Computed values

According to Stillinger-Weber (force field), Cd4ZnSeTe4 in No. 160 has a single-crystal elastic constant C44 of 18.86 GPa, a Poisson's ratio νH in the Hill approximation of 0.300, an aggregate compressional wave velocity VP of 3.610 km s⁻¹, an aggregate shear-wave velocity VS of 1.929 km s⁻¹ and a Debye temperature from elastic constants of 203.2 K.

According to PET-OMat-S (machine-learned potential), Sc2SbTe in No. 166 has a single-crystal elastic constant C44 of 46.87 GPa, a Poisson's ratio νH in the Hill approximation of 0.283, an aggregate compressional wave velocity VP of 4.364 km s⁻¹, an aggregate shear-wave velocity VS of 2.399 km s⁻¹ and a Debye temperature from elastic constants of 270.0 K.

At the PET-OMAD-S (machine-learned potential) level, MgHgSi2Sb4 in I-4 shows a single-crystal elastic constant C44 of 24.13 GPa, a Poisson's ratio νH in the Hill approximation of 0.326, an aggregate compressional wave velocity VP of 3.664 km s⁻¹, an aggregate shear-wave velocity VS of 1.860 km s⁻¹ and a Debye temperature from elastic constants of 200.3 K.

At the GGA-PBEsol level, AgInSnTe4 in No. 82 shows a single-crystal elastic constant C44 of 20.00 GPa, a Poisson's ratio νH in the Hill approximation of 0.276, an aggregate compressional wave velocity VP of 2.813 km s⁻¹, an aggregate shear-wave velocity VS of 1.565 km s⁻¹, a Debye temperature from elastic constants of 161.6 K and a hole effective mass (harmonic mean over directions) of 0.109 m_0.

According to PET-OMAD-S (machine-learned potential), SrPdP in No. 194 has a single-crystal elastic constant C44 of 32.23 GPa, a Poisson's ratio νH in the Hill approximation of 0.308, an aggregate compressional wave velocity VP of 4.595 km s⁻¹, an aggregate shear-wave velocity VS of 2.421 km s⁻¹ and a Debye temperature from elastic constants of 290.0 K.

According to GGA-PBEsol, MgHfIrZn in No. 216 has a single-crystal elastic constant C44 of 83.53 GPa, a Drude plasma energy ħω_p averaged over directions of 4.734 eV, a ρ × λ (directional average) of 11.22 10⁻¹⁶ Ω m², a Poisson's ratio νH in the Hill approximation of 0.341, an aggregate compressional wave velocity VP of 4.263 km s⁻¹ and an aggregate shear-wave velocity VS of 2.094 km s⁻¹.

According to MACE-MPA-0 (machine-learned potential), InSbTeO6 in No. 149 has a single-crystal elastic constant C44 of 20.59 GPa, a Poisson's ratio νH in the Hill approximation of 0.311, an aggregate compressional wave velocity VP of 4.618 km s⁻¹, an aggregate shear-wave velocity VS of 2.420 km s⁻¹ and a Debye temperature from elastic constants of 316.0 K.

According to PET-MAD-S 1.6 (machine-learned potential), TiVW6 in P4/mmm has a single-crystal elastic constant C44 of 100.2 GPa, a Poisson's ratio νH in the Hill approximation of 0.302, an aggregate compressional wave velocity VP of 4.652 km s⁻¹, an aggregate shear-wave velocity VS of 2.475 km s⁻¹ and a Debye temperature from elastic constants of 329.2 K.

At the PET-OMat-S (machine-learned potential) level, Be2ZnHgS4 in No. 111 shows a single-crystal elastic constant C44 of 45.01 GPa, a Poisson's ratio νH in the Hill approximation of 0.293, an aggregate compressional wave velocity VP of 5.139 km s⁻¹, an aggregate shear-wave velocity VS of 2.779 km s⁻¹ and a Debye temperature from elastic constants of 348.7 K.

At the SevenNet-0 (machine-learned potential) level, ZrRu2Zn in No. 123 shows a single-crystal elastic constant C44 of 23.33 GPa, a Poisson's ratio νH in the Hill approximation of 0.404, an aggregate compressional wave velocity VP of 4.604 km s⁻¹, an aggregate shear-wave velocity VS of 1.851 km s⁻¹ and a Debye temperature from elastic constants of 248.2 K.

At the MACE-MPA-0 (machine-learned potential) level, Zn4HgSeTe4 in No. 82 shows a single-crystal elastic constant C44 of 27.14 GPa, a Poisson's ratio νH in the Hill approximation of 0.309, an aggregate compressional wave velocity VP of 3.421 km s⁻¹, an aggregate shear-wave velocity VS of 1.799 km s⁻¹ and a Debye temperature from elastic constants of 193.3 K.

According to SevenNet-l3i5 (machine-learned potential), SrAg5Cd in I-4m2 has a single-crystal elastic constant C44 of 12.74 GPa, a Poisson's ratio νH in the Hill approximation of 0.381, an aggregate compressional wave velocity VP of 3.154 km s⁻¹, an aggregate shear-wave velocity VS of 1.386 km s⁻¹ and a Debye temperature from elastic constants of 167.1 K.